Simulation summary

La2PtAu3 (space group Pmm2) / r²SCAN / volume 24.1 Å³ per atom